At the DFT (LDA) level, an ultrathin sheet of ordered Sn0.5Ge0.5Se in P2_1/m (thickness of 2 layers) shows a hole mass (harmonic mean over directions) of 0.237 m_e.